Calculated properties

| formula | symmetry | case | theory | remark | result |
|---|---|---|---|---|---|
| Mg2Cd2ZnSe5 | No. 44 | - | GGA-PBEsol | - | energy of formation -0.84 eV per atom |
| Y3Pd2Al | No. 123 | - | r²SCAN | - | density 6.309 g/cm³; mean distance to the nearest neighbour 3.037 Å; lattice constant a 3.513 Å; lattice constant c 10.80 Å; mean distance from the Al site to its 14 nearest neighbours 3.319 Å |
| B5P2AsSb2 | No. 160 | - | PET-MAD-S 1.6 (machine-learned potential) | - | bulk modulus 135 GPa |
| YFe2Ga2C | No. 123 | under biaxial strain of -1.5% in the (001) plane | GGA-PBEsol | - | volume 12.9 Å³ per atom |
| In3Sc2Au2Zn | No. 115 | same cell size and shape as Mg3Sc2Au2Zn | BLYP | - | computed band gap 0.00 eV |
| CsH2I | Pmmn | +2.4% biaxial strain in the (001) plane, other dimensions held | GGA-PBEsol | - | computed band gap 4.35 eV |
| LuCuSi | P63mc | +1% biaxial strain in the (0001) plane | PET-OMat-S (machine-learned potential) | without LO-TO splitting | top optical phonon 313 cm⁻¹ |
| MgHg2S3 | No. 9 | +3.6% uniaxial strain parallel to [010] | GGA-PBEsol | - | energy relative to the unstrained cell 4.495 meV/atom; uniaxial stress, positive in tension 1.666 GPa |
| RbHg2InSe4 | No. 23 | - | r²SCAN | - | density 5.825 g/cm³; mean distance to the nearest neighbour 2.640 Å; lattice constant a 6.940 Å; lattice constant b 8.330 Å; lattice constant c 9.046 Å; mean distance from the Rb site to its 8 nearest neighbours 3.661 Å |
| In2Ga2AsSbP2 | No. 6 | pressurized to 2 GPa | HISS | - | computed band gap 1.16 eV |
| AlGa3P3As | No. 160 | - | LDA | - | energy of formation -0.42 eV per atom |
| Al4SnAs2Se | No. 121 | - | HSE | doubtful: two programs disagree under PBEsol | volume 24.8 Å³ per atom |
| NbWTiC3 | No. 156 | - | HISS+SOC | - | density of states within about 0.2 eV of the Fermi level 0.290 states/eV per atom |
| Mo4Cu3Pt | No. 42 | - | HSE | - | computed band gap 0.00 eV |
| Ba4SiGe3O12 | P1 | - | r²SCAN | - | static permittivity 11.5 |
| CaC2N2Se2 | No. 15 | +2.4% uniaxial strain parallel to [010] | PET-OMat-S (machine-learned potential) | - | lowest optical phonon at the zone centre (negative if imaginary) -61.57 cm⁻¹ |
| B3P2Sb | Imm2 | - | DD-RSH-CAM | - | computed band gap 1.14 eV |
| WTi5 | No. 12 | - | HSE12s | - | computed band gap 0.00 eV |
| K3Ag3P2 | No. 166 | - | GGA-PBEsol | doubtful | static permittivity 13.9 |
| FeNiCu2 | No. 119 | - | HSE | - | volume 11.8 Å³ per atom |
| HgZn3STe3 | No. 156 | under biaxial strain of +2.4% in the (10-10) plane | GGA-PBEsol | without LO-TO splitting | top optical phonon 289 cm⁻¹ |
| Zn3AsCl2I | Pm | - | PBEsol+D3(BJ) | - | hole mass (harmonic mean over directions) 0.292 m_e |
| SiS2 | P42/nmc | on the lattice of GeS2 | TASK | - | computed smallest direct gap 2.883 eV |
| Ba2ZnCd3Al2Si2 | No. 5 | - | r²SCAN | - | energy of formation -0.30 eV per atom |